First-principles data

Crystal, Space group, Case, Functional, Remark, Result
CuAl2, I4/mcm, "C16 structure, in shear on (110) along [1-11], other stresses relaxed", r²SCAN, -, shear stress based on instantaneous area at a shear strain γ of 1.4% 0.75 GPa; shear stress based on instantaneous area at a shear strain γ of 3.5% 1.71 GPa; shear stress based on instantaneous area at a shear strain γ of 7% 3.15 GPa; shear stress based on instantaneous area at a shear strain γ of 10.5% 4.30 GPa; shear stress based on instantaneous area at a shear strain γ of 14% 5.60 GPa; shear stress based on instantaneous area at a shear strain γ of 17.5% 6.72 GPa
AlN, P63mc, "ordered alloy with O on 1 of 8 N sites, wurtzite structure, neutral Al8N7O cell of symmetry Cm, in shear on (10-10) along [-12-10], other stresses relaxed", r²SCAN, "the cell distorts with no load, and only one orientation of that was followed", shear stress based on instantaneous area at a shear strain γ of 1.4% 1.49 GPa; shear stress based on instantaneous area at a shear strain γ of 3.5% 3.81 GPa; shear stress based on instantaneous area at a shear strain γ of 7% 7.54 GPa; shear stress based on instantaneous area at a shear strain γ of 10.5% 10.9 GPa; shear stress based on instantaneous area at a shear strain γ of 14% 13.8 GPa; shear stress based on instantaneous area at a shear strain γ of 17.5% 16.1 GPa
TiB2, "P6/mmm, no. 191", "structure type AlB2, shear plane (0001), shear direction [1-100], other σ_ij = 0", PBEsol, -, shear stress based on instantaneous area at a shear strain γ of 1.4% 3.86 GPa; shear stress based on instantaneous area at a shear strain γ of 3.5% 9.60 GPa; shear stress based on instantaneous area at a shear strain γ of 7% 18.7 GPa; shear stress based on instantaneous area at a shear strain γ of 10.5% 27.1 GPa; shear stress based on instantaneous area at a shear strain γ of 14% 34.1 GPa; shear stress based on instantaneous area at a shear strain γ of 17.5% 39.9 GPa
IrAl3, "P63/mmc, no. 194", "structure type Na3As, shear plane (01-10), shear direction [2-1-10], other σ_ij = 0", PBEsol, -, shear stress based on instantaneous area at a shear strain γ of 19.2% 8.39 GPa; shear stress based on instantaneous area at a shear strain γ of 19.7% 8.40 GPa
Au, "Fm-3m, no. 225", "shear plane (111), shear direction [1-10], remaining stresses zero", RPBE, "so low a stress is rough, and there may be a later peak", shear stress based on instantaneous area at a shear strain γ of 1.4% 0.16 GPa; shear stress based on instantaneous area at a shear strain γ of 3.5% 0.38 GPa; shear stress based on instantaneous area at a shear strain γ of 5.2% 0.51 GPa; shear stress based on instantaneous area at a shear strain γ of 6.1% 0.55 GPa; shear stress based on instantaneous area at a shear strain γ of 7% 0.58 GPa; shear stress based on instantaneous area at a shear strain γ of 8.8% 0.60 GPa